DFT results

r2SCAN meta-GGA run on Sr₂Ca₂FePtO₈ (Amm2) (remark: doubtful: the cell and its end members may not have kept one structure) finished: E_mix (ref. Sr₄FePtO₈ and Ca₄FePtO₈, both Cmmm) = 10.50 meV/atom